Calculated properties

DFT (PBE) gives NiFeB (No. 38) a net spin moment of 0.65 μB/atom.

DFT (PBE) predicts that SnSiO4 (No. 9) (-0.5% [100] uniaxial strain) has a strain energy E_s of 0.056 meV atom⁻¹ and a uniaxial stress σ (positive in tension) of -0.143 GPa.